DFT results

- 6-cation-layer unsupported (001) slab of anatase TiO2 (space group I41/amd), 2×2 cell, with 1 × (3 O replaced by 2 N) on each face per 57 Å² cell: r2SCAN+rVV10 (remark: not checked against measurements; these methods wrongly put other TiO2 phases below rutile) energy relative to the bulk rutile (P42/mnm) phase and free NH3 and H2O at 0 K 782.2 meV per cation, energy of the crystal that it was cut from relative to the bulk rutile (P42/mnm) phase -4.3 meV per cation
- the reaction Mo(C2H4)F4* → MoF4* + C2H4* on Mo(110): r2SCAN+rVV10//rev-vdW-DF2 (remark: the same calculation in rev-vdW-DF2 missed its lab check; the saddle has no imaginary mode on a rigid slab) activation barrier from the adsorbed reactant 0.69 eV
- Si-terminated NbSi2(10-12) with an adlayer of SiF, slab cell with a surface area of 1.53 nm²: r2SCAN+rVV10//rev-vdW-DF2 (remark: not checked against measurements) mean formation energy per adsorbate (0.7 per nm², against HF(g), SiH4(g) and H2(g)) -1.92 eV, mean formation energy per adsorbate (2.0 per nm², against HF(g), SiH4(g) and H2(g)) -1.98 eV, mean formation energy per adsorbate (3.9 per nm², against HF(g), SiH4(g) and H2(g)) -1.90 eV, mean formation energy per adsorbate (7.8 per nm², against HF(g), SiH4(g) and H2(g)) -1.64 eV, mean formation energy per adsorbate (9.8 per nm², against HF(g), SiH4(g) and H2(g)) -1.48 eV
- NiCl2* + SiCl3* → NiCl* + SiCl4* step on the (111) surface of NiSi with mixed Ni/Si termination: rev-vdW-DF2 (remark: further bonds break past the saddle) Ni-Cl distance in the transition state (breaking bond) 2.42 Å, Cl-Si distance in the transition state (forming bond) 2.51 Å, magnitude of the transition state's imaginary frequency (rigid slab) 149 cm-1, net Bader charge on the adsorbate in the transition state -1.59 e, zero-point correction to the forward barrier -0.02 eV
- CoSi [P2_13], Si-site vacancy: DFT-r2SCAN (remark: this method missed its lab check on diffusion in compounds) effective formation energy (stoichiometric crystal at 300 °C) 1.37 eV
- decomposition of chemisorbed or physisorbed CH3CCHCCH3 to surface-bound CH3CCHCCH2 and H on Al/Ni-terminated NiAl(110): rev-vdW-DF2 C-H distance in the transition state (breaking bond) 1.63 Å, magnitude of the transition state's imaginary frequency (rigid slab) 881 cm-1, net Bader charge on the adsorbate in the transition state -1.73 e, zero-point correction to the forward barrier -0.13 eV
- amorphous Si3N4 film surface with NH2 and NH site densities of 4.3 and 4.3 nm⁻², respectively, reaction [C2H3O2]* + Hf(MeCp)2Me2 → Me* + [C2H3O2]Hf(MeCp)2Me (Hf(MeCp)2Me2 = dimethylbis(methylcyclopentadienyl)hafnium) at a full inhibitor layer of acetic acid (bound by AcOH + NH2* → C2H3O2* + NH3; 4.3 per nm²), in-plane cell area 1.16 nm²: r2SCAN+rVV10 (remark: an unconfirmed saddle; one patch of a glass that a learned potential made; the slab has a lower form) Bader charge of the reacting Si atom at the transition state 3.04 e, Bader charge of the reacting O atom at the transition state -1.37 e, Bader charge of the reacting Hf atom at the transition state 2.17 e, Bader charge of the reacting C atom at the transition state -0.69 e
- a free-standing (110) film of 8 cation layers cut from monoclinic (P21/c) ZrO2, at +3% biaxial strain, bare: HSE06 on r2SCAN+rVV10 geometries (remark: not checked against measurements; the k-mesh can miss a band edge) electron affinity (from the bulk band edge, mean of both faces) 1.46 eV
- non-crystalline SiO2 with 4.1 surface OH groups per square nanometer, reaction O-H* + InCp → O-In* + CpH (InCp = (cyclopentadienyl)indium) at a full inhibitor layer of (dimethylamino)trimethylsilane (bound by SiMe3(NMe2) + H* → SiC3H9* + C2H7N; 2.8 per nm²), less one molecule per cell,, cell footprint 1.45 nm², gas pressure set to 10 Pa: transition-state theory on ωB97M-V//r2SCAN+rVV10 (remark: not checked against measurements; one patch of a glass that a learned potential made; the slab has a lower form; with estimated vibrations) Arrhenius activation energy of the reaction from the adsorbed state (250 °C) 1.00 eV, log10 of the rate constant of the reaction from the adsorbed state in s⁻¹ (250 °C) 3.2, log10 of the reverse rate constant in s⁻¹ (250 °C) 4.7, Arrhenius activation energy of desorption of the gaseous product (250 °C) 0.43 eV, log10 of the rate constant of desorption of the gaseous product in s⁻¹ (250 °C) 11.7, log10 of the reaction probability per collision (250 °C) -7.6
- 4H-SiC [P6_3mc], substitutional B impurity at the C site neighboring a C-site vacancy, 4H polytype, charge 0, spin 1/2, on the quasi-cubic site of C and the quasi-cubic site of C, about C1 symmetry, nucleus: Si with 2 C at 1.87 Å and 1 B at 1.92 Å, 3.23 Å from the atom with the most spin: DD-PBE0 on HSE06 geometries (remark: the isotropic part lacks core polarization) isotropic ²⁹Si hyperfine coupling a -87.7 MHz, axial ²⁹Si hyperfine coupling b (A∥ = a + 2b) -10.1 MHz
- SiF2/Ir(111) adsorption system: r2SCAN+rVV10//rev-vdW-DF2 (remark: the same calculation in rev-vdW-DF2 missed its lab check on binding energies) harmonic free energy of adsorption at 10 Pa (200 °C) -2.49 eV, harmonic free energy of adsorption at 10 Pa (300 °C) -2.23 eV, harmonic free energy of adsorption at 10 Pa (400 °C) -1.98 eV
- baddeleyite-type HfO2, interstitial H neighboring interstitial N, charge +2, C1 symmetry, local vibrational mode: the 2nd highest of 4, a bend or wag of H across its bond to N: DFT-r2SCAN (remark: the structure may be metastable in r2SCAN) share of the mode's kinetic energy (on the defect's H) 0.93, share of the mode's kinetic energy (on an O 1.43 Å from the defect's N) 0.04, share of the mode's kinetic energy (on the defect's N) 0.02
- the gas-phase dissociative ionization e⁻ + SiEt(OMe)3 → SiEt(OMe)2⁺ + OCH3 + 2 e⁻: B2GP-PLYP-D3(BJ)//ωB97X-D3(BJ) (remark: not checked against measurements) thermochemical threshold energy at 0 K 11.01 eV
- P on S's site beside a vacancy of S across the layer in free-standing monolayer 2H-MoS2: rev-vdW-DF2 (remark: such values missed their lab check) transition level above valence band (+1/0) 0.01 eV, transition level below conduction band (+1/0) 1.72 eV, transition level relative to the vacuum level (+1/0) -6.15 eV, transition level above valence band (0/-1) 0.84 eV, transition level below conduction band (0/-1) 0.89 eV, transition level relative to the vacuum level (0/-1) -5.32 eV
- gaseous Fe(CO)3(NMe3), name: tricarbonyl(trimethylamine)iron: ωB97M-V without VV10//ωB97X-D3(BJ) (remark: not checked against measurements) mean static electronic polarizability 18.8 Å³
- InGaZnO4 in the amorphous phase, O atom (bonded to 2 In and 2 Zn; 3.80 Å from the defect) at interstitial H (charge +1; as a hydroxyl; nearest metals Ga at 2.6 Å, In at 2.6 Å, Zn at 2.6 Å, Zn at 2.9 Å and Ga at 3.2 Å): DFT-r2SCAN (remark: not checked against measurements; a learned potential made the glass; includes a lasting rearrangement of the glass; without the cell's charged background, about 0.2 eV higher per unit of positive charge; with the core hole its sign may differ) initial-state O 1s binding-energy shift (relative to its element's mean in the defect-free film) -0.33 eV, initial-state O 1s binding-energy shift (relative to the same atom without the defect) -0.23 eV
- pristine rhodium (111) substrate, surface Rh atom (bonded to 9 Rh, and to C and W of the adsorbate; level with the adsorbate-free surface's top heavy atom; one of 3 alike) beside the adsorbed product of the step W(CO)5* → W(CO)4* + CO* (earlier: W(CO)6 dissociates at its bond to CO), surface coverage 1.01 nm⁻²: r2SCAN on r2SCAN+rVV10 geometries (remark: the product may have lower forms) Bader charge of Rh (ground state) -0.09 e, Bader charge of Rh (with the core hole, counting its charge) -0.20 e, range of the initial-state Rh 3d5/2 shifts over the like atoms (highest less lowest) 0.17 eV
- RuAl [Pm-3m], substitutional Ti impurity at the Al site, rich conditions defined by equilibrium with the elemental solids or by vacancy formation energies falling to zero, other intermetallic or compound phases disregarded: optB86b-vdW on r2SCAN geometries (remark: not checked against measurements) solution energy (Ru-rich, Ti from bulk Ti) -1.88 eV, solution energy (Al-rich, Ti from bulk Ti) -0.62 eV
- diamond cubic Si [Fd-3m], Te on Si's site next to a vacancy of Si, charge +1, spin 1/2, about Cs symmetry, nucleus: Te with 3 Si at 2.59 to 2.60 Å, part of the defect, 3.74 Å from the atom with the most spin: DD-PBE0 on HSE06 geometries (remark: the isotropic part lacks core polarization) isotropic ¹²⁵Te hyperfine coupling a -132 MHz, axial ¹²⁵Te hyperfine coupling b (A∥ = a + 2b) 4.54 MHz
- C-substituted θ-CuAl2(001) (Al-terminated, one Al → C, site depth 2.3 Å), C shifts off the site during geometry optimization: rev-vdW-DF2 (remark: this method missed its lab check on pure metals; a whole plane shifted sideways, so it may depend on the slab's size; metastable, as a structure with a displaced host atom lies lower) substitution energy (C taken from gaseous CH4 minus 2 H2, Al returned to solid Al) 3.54 eV, segregation energy (from the like site 4.7 Å deep, negative if this site is favored) 0.04 eV
- near-interface Si dangling bond backed by three Si, Al2O3 on Si(001), 0.5 Å into the Si from interface 2, the lower (001) face of Si against Al2O3, total charge 0, reaction: Si• + H2O → Si-OH + H: HISS (remark: one path at one site in one model; the released atom ends up bonded, not free; an end point may not be fully relaxed; the path dips below its start; not checked against measurements) energy of the initial state relative to the neutral dangling bond alone and H2O in the gas 0.03 eV
- reaction Ru(Me-amd)2(CO)2(g) → Ru(s) + 2 CH3NC(CH3)NCH2(g) + 2 CO(g) + H2(g), Me-amd: N,N'-dimethylacetamidinate: CCSD(T) with measured sublimation enthalpies reaction enthalpy at 298 K 3.50 eV
- polar o-HfO2 with 12.5% of the cations replaced by Lu and 3.12% of the O sites left vacant as compensation, zero stress, one Hf28Lu4O62 SQS supercell, best unconstrained minimum-energy path found for switching 32 f.u.: r2SCAN+rVV10 volume per cation site (at the transition state) 33.54 Å³, calculated band gap (at the transition state) 4.50 eV
- In-Ga-Zn oxide (amorphous, 10:1:1 metal atomic ratio), 105 O atoms, sample 2, generated by quenching, no defect introduced: DFT-r2SCAN (remark: not checked against measurements; a learned potential made the glass) standard deviation over atoms of the initial-state O 1s shift 0.34 eV, lowest initial-state O 1s binding-energy shift (relative to their mean) -0.85 eV, highest initial-state O 1s binding-energy shift (relative to their mean) 1.03 eV